DFT results

Gd/Sc co-doped o-HfO<sub>2</sub> (nonpolar Pbcn, 6.25 cation% Gd, 6.25 cation% Sc, 3.12% of O sites vacant for charge compensation), σ = 0, single SQS configuration, Hf<sub>28</sub>Gd<sub>2</sub>Sc<sub>2</sub>O<sub>62</sub>
functional: HSE06 on r²SCAN+rVV10 geometries
remark: not checked against measurements; 4f levels left out
calculated energy band gap (counting any defect levels): 5.2 eV

TiO<sub>2</sub> in the α-PbO<sub>2</sub> structure with 4 Ti replaced by Zr in a cell of 8 formula units, stress-free P1 structure, one SQS configuration
functional: HSE06 on r²SCAN+rVV10 geometries
remark: not checked against measurements; the α-PbO2-type cell is partly reconstructed; the α-PbO2-type cell's phonons weren't tested
calculated energy band gap: 4.7 eV

cubic (B1) Al<sub>0.67</sub>Sc<sub>0.33</sub>N with 8.33% cation-site Mg and 8.33% anion-site O substitution, σ = 0, single SQS configuration, Al<sub>28</sub>Sc<sub>16</sub>Mg<sub>4</sub>N<sub>44</sub>O<sub>4</sub>
functional: r²SCAN
remark: the same calculation in HSE06 missed its lab check
calculated energy band gap (counting any defect levels): 1.9 eV

monoclinic (P21/c) Hf0.5Zr0.5O2 with Tm on 18.8% of the cation sites and compensating vacancies on 4.69% of the O sites, stress-free, one quasi-random Hf13Zr13Tm6O61 cell
functional: r²SCAN
remark: not checked against measurements; 4f levels left out
calculated energy band gap (counting any defect levels): 4.1 eV

monoclinic (P21/c) HfO2 with Sn on 6.25% of the cation sites and uncompensated vacancies on 3.12% of the O sites, stress-free, one quasi-random Hf30Sn2O62 cell
functional: HSE06 on r²SCAN+rVV10 geometries
remark: not checked against measurements
calculated energy band gap (counting any defect levels): 4.0 eV

halite-structured GaN with a cation-site Zn occupancy of 12.5% and compensating nitrogen vacancies making up 4.17% of the N sublattice, σ = 0, single SQS configuration, Ga<sub>42</sub>Zn<sub>6</sub>N<sub>46</sub>
functional: r²SCAN
remark: the same calculation in HSE06 missed its lab check
calculated energy band gap (counting any defect levels): 1.2 eV

ZB AlN containing 33.3% magnesium and 16.7% tantalum (cation basis), σ = 0, single SQS configuration, Al<sub>24</sub>Mg<sub>16</sub>Ta<sub>8</sub>N<sub>48</sub>
functional: r²SCAN+rVV10
remark: the same calculation in HSE06 missed its lab check
calculated energy band gap (counting any defect levels): 0.9 eV

monoclinic (P21/c) HfO2 with Si on 6.25% of the cation sites, clamped to the polar phase's (001) plane at +2% biaxial strain, in its own lowest orientation, one quasi-random Hf30Si2O64 cell
functional: r²SCAN
remark: not checked against measurements
calculated energy band gap (counting any defect levels): 4.7 eV

Sc-substituted Pbca ZrO<sub>2</sub> (antipolar orthorhombic), Sc/(all cations) = 6.25%, compensating O vacancy site fraction = 1.56%, epitaxial constraint: polar phase (111), biaxial strain +2%, orientation of lowest energy for this phase, 1 SQS, Zr<sub>30</sub>Sc<sub>2</sub>O<sub>63</sub>
functional: HSE06 on r²SCAN+rVV10 geometries
remark: not checked against measurements
calculated energy band gap (counting any defect levels): 5.1 eV

Mg-Zr co-doped wurtzite AlN with 25% Mg and 25% Zr on the cation sites, fully relaxed, one Al<sub>24</sub>Mg<sub>12</sub>Zr<sub>12</sub>N<sub>48</sub> SQS, lowest unconstrained polarization switching pathway found for 48 f.u.
functional: HSE06 on r²SCAN+rVV10 geometries
calculated energy band gap (at the transition state): 2.0 eV

HfO<sub>2</sub> in the monoclinic P21/c phase, epitaxially strained to the (101) plane of the polar phase at +1% biaxial strain, in its own lowest-energy orientation
functional: HSE06 on r²SCAN+rVV10 geometries
remark: not checked against measurements; the monoclinic phase is strongly distorted
calculated energy band gap: 6.4 eV

w-GaN with 12.5% Zr and 4.17% compensating vacancies on the cation sublattice, σ = 0, Ga<sub>40</sub>Zr<sub>6</sub>N<sub>48</sub> SQS (one configuration), homogeneous P reversal, wurtzite → h-BN-like → inverted wurtzite
functional: HSE06 on r²SCAN+rVV10 geometries
calculated energy band gap (at the transition state): 2.8 eV

ferroelectric orthorhombic phase of ZrO<sub>2</sub> with 6.25% Ce on cation sites, the dopants filling neighbouring cation layers perpendicular to [010] one after another, Zr<sub>30</sub>Ce<sub>2</sub>O<sub>64</sub> supercell, cell shape and volume relaxed to zero stress
functional: DFT-LDA
remark: not checked against measurements
calculated energy band gap (counting any defect levels): 2.2 eV

zinc-blende-type Al<sub>0.67</sub>Sc<sub>0.33</sub>N alloyed with B at a cation fraction of 8.33%, σ = 0, single SQS configuration, Al<sub>28</sub>Sc<sub>16</sub>B<sub>4</sub>N<sub>48</sub>
functional: GGA-PBEsol
remark: the same calculation in HSE06 missed its lab check
calculated energy band gap (counting any defect levels): 1.8 eV

polar orthorhombic (Pca21) HfO<sub>2</sub> with Al on 3.12% of the cation sites and V on 3.12% of the cation sites, σ = 0, single SQS configuration, Hf<sub>30</sub>AlVO<sub>64</sub>
functional: HSE
remark: not checked against measurements
calculated energy band gap (counting any defect levels): 3.4 eV

AbA/CaC/AcA/CaC polytype of 4-layer WSe<sub>2</sub>, stacking written from the bottom layer up, anion sites capitalized
functional: HSE06 on r²SCAN+rVV10 geometries
remark: not checked against measurements
calculated energy band gap: 1.7 eV